Simulation summary

When cleavage of the Co–CH3N(CH3)CH2CHN(CH3)CH3 bond in adsorbed Co(CH3N(CH3)CH2CHN(CH3)CH3)Cl2, yielding CoCl2* + CH3N(CH3)CH2CHN(CH3)CH3*, on Co/Si-terminated CoSi2(110) is calculated with r2SCAN+rVV10//rev-vdW-DF2 (remark: the same calculation in rev-vdW-DF2 missed its lab check; the barrier may be too low, as DFT didn't follow the whole path), the Ea from the adsorbed reactant is 0.45 eV.
When As on N's site next to B on Ga's site in wurtzite GaN [P63mc] (net spin 1 μB at charge +1 and 0 μB at charge 0) is calculated with r2SCAN meta-GGA (remark: from an extrapolated curve; such values missed their lab check), the E_rel (q = +1, from the q = 0 geometry) is 0.38 eV and the SHR in charge state +1, from the geometry of charge state 0 is 7.0.
We ran GGA-PBEsol on the SnS-type monolayer SnGeTe2 with Ge and Te in the upper half and Sn and Te in the lower half (off-centring reoriented along the zigzag axis, fixed polar-form cell) (remark: not checked against measurements) and found that its relative energy E_rel with the polar configuration as reference is 13.70 meV per 4-atom cell.
When Si on C's site next to Si on C's site in 4H-SiC [P63mc] (4H polytype, charge +1, spin 1/2, on the hexagonal site of C and the hexagonal site of C, about Cs symmetry, nucleus: C with 4 Si at 1.81 to 1.91 Å, 3.23 Å from the atom with the most spin) is calculated with DD-PBE0 on HSE06 geometries, the isotropic ¹³C hyperfine coupling constant is 0.33 MHz, the ¹³C anisotropic hyperfine parameter b (A∥ = a + 2b) is 2.36 MHz and the Voronoi atomic spin population ρ is 0.019 electrons.